{"compound": "amorphous InGaZnO4 of low density (4.75 g/cm³)", "system": "In atom (bonded to 5 O; 3.79 Å from the defect) at an O vacancy holding two H (charge 0; as two H on metals; the missing O was bonded to 2 In, 1 Ga and 1 Zn; nearest metals Zn at 2.0 Å, Ga at 2.4 Å, In at 2.5 Å, In at 2.5 Å and Ga at 3.3 Å)", "method": "HSE06 on r²SCAN geometries", "remark": "such values missed their lab check, which had only other elements; a learned potential made the glass", "C_Q (e²qQ/h) of ¹¹⁵In [MHz]": 357}